{"compound": "hydroxylated α-Al₂O₃(0001) (15.3 bridging OH/nm²)", "system": "band of the bend of OH bonded to two Al (the highest in wavenumber of 3 such; 3 modes per cell) at the reacting site before the step O-H* + SiMe3(NMe2) → O-SiMe3* + HNMe2, cell area 1.4 nm²", "method": "r2SCAN+rVV10", "remark": "such values missed their lab check in r2SCAN+rVV10", "harmonic vibrational frequency (intensity-weighted average) [cm⁻¹]": 923, "harmonic band position after H → D exchange [cm⁻¹]": 692}
{"compound": "diamond cubic Si", "space_group": "Fd3̄m", "system": "O–O complex (Oᵢ–Oᵢ), charge 0, Cs symmetry, local vibrational mode: the 3rd highest of 4", "method": "r2SCAN", "harm. freq. [cm⁻¹]": 696, "harmonic frequency calculated in the 64-atom host supercell with one k-point [cm⁻¹]": 711, "vibrational frequency in the harmonic approximation with both oxygen atoms of the defect as oxygen-18 rather than oxygen-16 [cm⁻¹]": 685}
{"compound": "hydroxylated (1̄11)-oriented monoclinic HfO₂ surface with 2.3 × 10¹⁴ terminal and 2.3 × 10¹⁴ bridging OH per cm²", "system": "band of the bend of OH bonded to two Hf (mixed with the W-O stretch of O bonded to W; the highest in wavenumber of 4 such; one mode per cell) at the reacting site after the step O-H* + WF6 → O-WF5* + HF, cell area 1.3 nm²", "method": "r2SCAN+rVV10", "remark": "such values missed their lab check in r2SCAN+rVV10; the product may have lower forms", "harm. freq. [cm⁻¹]": 993, "harmonic band position after H → D exchange [cm⁻¹]": 731}
{"compound": "InGaZnO4", "space_group": "P2/m", "system": "Si on Ga's site next to a vacancy of Zn, Ga and Zn ordered in rows, charge -1, C1 symmetry, local vibrational mode: the 3rd highest of 4, mainly a stretch of O-Si", "method": "r2SCAN", "remark": "its lab check passed, but had no case like this", "harm. freq. [cm⁻¹]": 814, "harmonic LVM frequency ω with ³⁰Si instead of ²⁸Si as the defect Si atom [cm⁻¹]": 810, "¹⁸O-labelled mode wavenumber in the harmonic approximation (label replacing one ¹⁶O at 1.68 Å from the Si of the defect) [cm⁻¹]": 799}
{"compound": "α-cristobalite SiO₂(101) surface with 4.9 single silanol groups per nm²", "system": "band of the bend of NH bonded to Hf and N (mixed with the twist of NH2 bonded to Hf and N; the higher in wavenumber of 2 such; one mode per cell) at the reacting site after the step O-HfCl3* + N2H4 → O-HfCl2(NHNH2)* + HCl (earlier: HfCl4 binds at O-H and loses Cl as HCl), cell area 1.6 nm²", "method": "r2SCAN+rVV10", "remark": "such values missed their lab check in r2SCAN+rVV10; the product may have lower forms", "harm. freq. [cm⁻¹]": 1349, "harmonic band position after H → D exchange [cm⁻¹]": 1032}
{"compound": "β-Si₃N₄", "system": "antisite N on the Si sublattice (NSi), charge -1, C1 symmetry, local vibrational mode: the 2nd highest of 2 found about its light atoms, mostly of atoms other than the defect's N, in a phonon gap", "method": "HSE06 at r2SCAN's lattice", "remark": "its lab check passed, but had no case like this; the defect has a further local mode, which wasn't calculated", "harm. freq. [cm⁻¹]": 802}
{"compound": "OH/H-terminated Ge(100)-(2×1) (one of each per dimer, all OH on the same side of the dimer row)", "system": "band of the rock of CH3 bonded to N (the 2nd highest in wavenumber of 3 such; 3 modes per cell) at the reacting site after the step O-H* + Hf(NMe2)4 → O-Hf(NMe2)3* + HNMe2, cell area 1.3 nm²", "method": "rev-vdW-DF2", "remark": "the product may have lower forms", "harmonic vibrational frequency (intensity-weighted average) [cm⁻¹]": 1118}
{"compound": "gaseous FeI2", "system": "name: iron diiodide", "method": "ωB97X-D3(BJ)", "harmonic wavenumber of normal mode 1 of 4 in order of increasing frequency [cm⁻¹]": 53, "harmonic wavenumber of normal mode 2 of 4 in order of increasing frequency [cm⁻¹]": 55, "harmonic wavenumber of normal mode 3 of 4 in order of increasing frequency [cm⁻¹]": 160, "harmonic wavenumber of normal mode 4 of 4 in order of increasing frequency [cm⁻¹]": 365}
{"compound": "4H-SiC", "system": "N–P complex (Nᵢ–P_Si), 4H polytype, charge 0, Cs symmetry, local vibrational mode: the 3rd highest of 3, mostly of atoms other than the defect's N and P, in a phonon gap", "method": "PBEsol at r2SCAN's lattice", "remark": "its lab check passed, but had no case like this", "harm. freq. [cm⁻¹]": 664}
{"compound": "gaseous NCl2Br", "system": "name: bromodichloroamine", "method": "ωB97X-D3(BJ)", "harmonic wavenumber of normal mode 1 of 6 in order of increasing frequency [cm⁻¹]": 229, "harmonic wavenumber of normal mode 2 of 6 in order of increasing frequency [cm⁻¹]": 236, "harmonic wavenumber of normal mode 3 of 6 in order of increasing frequency [cm⁻¹]": 341, "harmonic wavenumber of normal mode 4 of 6 in order of increasing frequency [cm⁻¹]": 522, "harmonic wavenumber of normal mode 5 of 6 in order of increasing frequency [cm⁻¹]": 735, "harmonic wavenumber of normal mode 6 of 6 in order of increasing frequency [cm⁻¹]": 755}
{"compound": "(101̄0) surface of AlN with one OH group bonded to each outermost aluminum and one hydrogen atom to each outermost nitrogen", "system": "band of the antisymmetric Al-N stretch of NH bonded to three Al (mixed with the skeletal bend at NH bonded to three Al; skeletal bend at Al bonded to three N and O; 9 modes per cell), cell area 0.9 nm²", "method": "PBEsol", "harmonic vibrational frequency (intensity-weighted average) [cm⁻¹]": 637}
{"compound": "gaseous MgClBr", "system": "name: bromochloromagnesium", "method": "ωB97X-D3(BJ)", "harmonic wavenumber of normal mode 1 of 4 in order of increasing frequency [cm⁻¹]": 103, "harmonic wavenumber of normal mode 2 of 4 in order of increasing frequency [cm⁻¹]": 104, "harmonic wavenumber of normal mode 3 of 4 in order of increasing frequency [cm⁻¹]": 262, "harmonic wavenumber of normal mode 4 of 4 in order of increasing frequency [cm⁻¹]": 594}
{"compound": "β-Ga₂O₃", "space_group": "C2/m", "system": "H–C complex (Hᵢ–C_O), charge -1, at a 3-fold site of O, Cs symmetry, local vibrational mode: the highest of 4, mainly a stretch of C-H", "method": "PBEsol at r2SCAN's lattice", "harm. freq. [cm⁻¹]": 3069}